Simulation summary

r2SCAN predicts that hexagonal MnFe$_{3}$ (space group #194) has a D$_{calc}$ of 7.65 g/cm3. r2SCAN predicts that Ca2Cu6As5 (space group I4/mmm) has a D$_{calc}$ of 6.25 g/cm3. r2SCAN gives orthorhombic Ti$_{2}$IrAu$_{2}$ (space group #65) (remark: elastically unstable) a D$_{calc}$ of 13.6 g/cm3. r2SCAN predicts that tetragonal Ca$_{2}$YMg (space group #99) has a D$_{calc}$ of 2.30 g/cm3. r2SCAN gives cubic gold (Au) (space group #229) (remark: elastically unstable) a D$_{calc}$ of 18.6 g/cm3. Experimentally, Au (Fm-3m) has a density of 19.302 g/cm³ (calculated from unit cell, X-ray). r2SCAN predicts that tetragonal La$_{2}$IrCu$_{3}$Sn$_{4}$ (space group #115) has a D$_{calc}$ of 8.70 g/cm3. r2SCAN gives tetragonal Er$_{5}$Ir$_{4}$Si$_{10}$ (space group #127) a D$_{calc}$ of 9.43 g/cm3. r2SCAN+U predicts that monoclinic LaMoF$_{6}$ (space group #12) has a D$_{calc}$ of 5.08 g/cm3. r2SCAN predicts that rhombohedral bismuth sesquioxide (Bi$_{2}$O$_{3}$) (space group #167) (remark: elastically unstable) has a D$_{calc}$ of 9.58 g/cm3. Experiment gives Bi2O3 (bismite, P21/c) a density of 9200 kg/m³ (298 K). r2SCAN+U predicts that rhombohedral BaMo$_{2}$(PO$_{4}$)$_{3}$ (space group #167) has a D$_{calc}$ of 3.96 g/cm3. r2SCAN+U+rVV10 gives orthorhombic CoMn$_{2}$O$_{6}$ (space group #64) (remark: elastically unstable) a D$_{calc}$ of 4.68 g/cm3. r2SCAN gives orthorhombic Cr$_{3}$Fe (space group #65) (remark: elastically unstable) a D$_{calc}$ of 6.80 g/cm3. r2SCAN predicts that tetragonal Ba$_{2}$PtZn$_{3}$Sn$_{4}$ (space group #115) has a D$_{calc}$ of 7.49 g/cm3. r2SCAN predicts that tetragonal Y$_{2}$Pd$_{3}$PtGa$_{4}$ (space group #115) (remark: elastically unstable) has a D$_{calc}$ of 8.85 g/cm3. r2SCAN+rVV10 predicts that triclinic ordered In$_{0.5}$Al$_{0.5}$Se (space group #2) has a D$_{calc}$ of 4.65 g/cm3. r2SCAN gives monoclinic SnSb$_{3}$(PO$_{4}$)$_{4}$ (space group #6) a D$_{calc}$ of 4.32 g/cm3. r2SCAN+rVV10 predicts that orthorhombic rubidium zinc chloride (Rb$_{2}$ZnCl$_{4}$) (space group #62) has a D$_{calc}$ of 3.07 g/cm3. r2SCAN predicts that hexagonal Ba$_{5}$SrCa$_{5}$ (space group #187) has a D$_{calc}$ of 2.54 g/cm3. r2SCAN+rVV10 predicts that orthorhombic niobium trisulphide (NbS$_{3}$) (space group #63) (remark: elastically unstable) has a D$_{calc}$ of 4.27 g/cm3. Experiment gives NbS3 (distorted ZrSe3 type, P-1) a density of 4.143 g/cm³. r2SCAN+U+rVV10 gives (NH4)2Fe(C2O4)Cl3·2H2O (space group P21/m) a D$_{calc}$ of 1.83 g/cm3. r2SCAN+rVV10 gives rhombohedral Ba$_{2}$MgCu$_{2}$ (space group #166) (remark: elastically unstable) a D$_{calc}$ of 4.22 g/cm3. r2SCAN predicts that tetragonal LaCu$_{2}$AlSn (space group #129) has a D$_{calc}$ of 6.84 g/cm3. r2SCAN gives hexagonal Zr$_{5}$In$_{4}$ (space group #193) a D$_{calc}$ of 7.54 g/cm3. r2SCAN gives tetragonal La$_{2}$Pt$_{3}$AgSn$_{4}$ (space group #115) a D$_{calc}$ of 10.4 g/cm3.